Q: What does DFT (PBE) give for a neutral O monovacancy (site 2 of 6) in orthorhombic hafnium zirconium oxide (HfZr3O8) (Pmm2) (24-atom cell, chemical potentials of the pure elements) (remark: doubtful: it includes the strain energy of another functional's geometry)?
A: The E_form is 5.71 eV.

Task: estimate the PBE+D3 result for Sn on the Al site in rhombohedral indium aluminum telluride (InAlTe3) (R-3) (site fraction 1/6).
Answer: density of states N(E) averaged over approximately EF ± 0.4 eV 0.155 states/eV per atom

Task: estimate the DFT-LDA result for Bi substituting for Pb in BaPbZr2O6 (Pmm2) (1 in 4).
Answer: calculated widest band gap in the vicinity of the Fermi level 2.727 eV and calculated occupied-unoccupied gap 0.000 eV

Task: estimate the r2SCAN meta-GGA result for the (11-20) surface of Sc3AlN4 (R-3m) (4.6 Å film).
Answer: ionization energy 3.47 eV

Task: estimate the DFT-LDA result for monoclinic MgZnCdHgSe4 (Pm).
Answer: ΔEf -0.64 eV/atom

Task: estimate the DFT (PBE) result for the (100) face of tetragonal strontium nickel germanide (SrNi2Ge2) (I4/mmm) (6.3 Å thin film).
Answer: E_surf 0.99 J m-2

Q: What does r2SCAN+rVV10 give for the (11-20) surface of WMoN2 (P3m1) (4.4 Å film)?
A: The workfunction is 3.65 eV.

Task: estimate the DFT (PBE) result for the (001) surface of HfGe2 (Cmcm) (9.4 Å film).
Answer: density of states N(E) averaged over approximately EF ± 0.2 eV 0.345 states/eV per atom

Q: What does DFT-LDA give for the (100) face of rutile germanium oxide (8.8 Å thin film)?
A: The electron affinity is 6.44 eV.

Q: What does DFT (PBE) give for tetragonal zirconium vanadium carbide (ZrVC2) (P4/mmm)?
A: The density of states N(E) averaged over approximately EF ± 0.2 eV is 0.473 states/eV per atom and the average vF is 4.049 10⁵ m/s.

Experimentally, bulk CuAlTe2 (I-42d) has a band gap of 2.06 eV.
Q: What does PBE+D3(BJ) give for the (110) face of tetragonal CuAlTe2 (copper aluminum telluride) (I-42d) (10.8 Å thin film)?
A: The calculated bandgap is 0.94 eV.

Task: estimate the DFT (PBEsol) result for the (11-20) face of hexagonal WN2 (tungsten dinitride) (P6_3/mmc) (4.4 Å thin film).
Answer: ⟨dNN⟩ 1.530 Å, slab thickness d between the centres of the outermost atoms 2.884 Å and shortest interatomic contact 1.305 Å